DFT results

We ran DFT (r2SCAN) on Nb self-diffusion along the Σ5 (210)[001] symmetric tilt grain boundary in bcc Nb (remark: this method missed its lab check) and found that its v_Nb migration energy, [001] direction is 0.64 eV, its v_Nb migration energy, [1-20] direction is 1.42 eV and its diffusion barrier of the Nb self-interstitial along [001] is 0.01 eV.